DFT results

According to r2SCAN, monoclinic Pt6Pd2Ir (No. 12) has a plasma frequency of 6.18 eV, a rms Fermi velocity of 3.59 ×10⁵ m/s, a resistivity times mean free path of 5.29 ×10⁻¹⁶ Ω m², a lowest plasma frequency of 5.83 eV, a highest plasma frequency of 6.54 eV and a resistivity times mean free path along best axis of 4.66 ×10⁻¹⁶ Ω m². According to r2SCAN, rhombohedral AuHf2C (No. 166) has a plasma frequency of 4.03 eV, a rms Fermi velocity of 4.67 ×10⁵ m/s, a resistivity times mean free path of 14.7 ×10⁻¹⁶ Ω m², a lowest plasma frequency of 2.72 eV, a highest plasma frequency of 4.55 eV and a resistivity times mean free path along best axis of 11.6 ×10⁻¹⁶ Ω m².